- TiTaRhPt (#119): r2SCAN meta-GGA mean interband ε2 from 800 to 2500 nm 43
- Na₃Zn₂RuO₆ (#12): r²SCAN shifted to the HSE06 gap refractive index at 589 nm (perpendicular to the ab plane) 2.13, refractive index at 589 nm (at 20° from b) 2.55, refractive index at 589 nm (at 20° from a) 2.65
- La₇Y (#225): r2SCAN meta-GGA electrons per atom (filled shells, La 5d) 2.4, band centre from the Fermi level (filled shells, La 5d) -0.91 eV, electrons per atom (filled shells, La 4f) 0.1, band centre from the Fermi level (filled shells, La 4f) -0.56 eV, electrons per atom (filled shells, Y 4d) 1.7, band centre from the Fermi level (filled shells, Y 4d) -0.85 eV
- NdCr₄Al₈ (#139): r2SCAN meta-GGA mean Bader charge (Nd) 1.36 e, mean Bader charge (Cr) -0.42 e, mean Bader charge (Al) 0.04 e
- Li₃Tb₃ZrS₈ (#166): r2SCAN meta-GGA volume 22 Å³/atom
- rhodium monoarsenide (#62): r2SCAN meta-GGA elastic constant (C11) 266 GPa, elastic constant (C12) 141 GPa, elastic constant (C13) 128 GPa, elastic constant (C22) 247 GPa, elastic constant (C23) 132 GPa, elastic constant (C33) 236 GPa
- ZrGeTe₄ (#36): r²SCAN+rVV10 electrons per atom (filled shells, Zr 4d) 3.0, band centre from the valence band top (filled shells, Zr 4d) -2.49 eV, electrons per atom (filled shells, Ge 4s) 1.6, band centre from the valence band top (filled shells, Ge 4s) -8.25 eV, electrons per atom (filled shells, Ge 4p) 2.4, electrons per atom (filled shells, Te 5s) 1.8
- SrMg₂CoH₈ (#164): r2SCAN meta-GGA states at the Fermi level per eV per atom of its element (Sr 4d) 0.32, states at the Fermi level per eV per atom of its element (Co 3d) 0.69, states at the Fermi level per eV per atom of its element (H 1s) 0.053